First-principles data

With M06, we obtain for half-Heusler NbIrGe (space group F-43m, #216) a computed direct band gap of 2.538 eV. With r2SCANh, we obtain for C44H34N2O6 (space group P-1, #2) a computed direct band gap of 1.443 eV.